We ran GGA-PBEsol on Al2PAs (R3m) and found that its lowest optical phonon at the zone centre (negative if imaginary) is 85.19 cm⁻¹, its mean electronic relative permittivity is 8.897, its long-wavelength refractive index (mean over directions) is 2.983 and its birefringence (extraordinary less ordinary index) is 0.000.

As measured, SiC (phase not stated) has an electron mass of 0.6 m_e. When 14H-SiC (P3m1) is calculated with GGA-PBE, the electron effective mass is 0.47 m_e.

We ran GFN1-xTB (tight binding) on In2PAs (P-4m2) (-1% biaxial strain in the (100) plane) and found that its energy relative to the unstrained cell is 1.532 meV/atom and its mean in-plane stress, positive in tension is -0.891 GPa.

When V3Co2NiSi3 (P3m1) is calculated with GGA-PBE, the density of states within about 0.2 eV of the Fermi level is 0.534 states/eV per atom, the spin polarisation near the Fermi level is 20.26 % and the largest spin moment on one atom is 0.379 μB.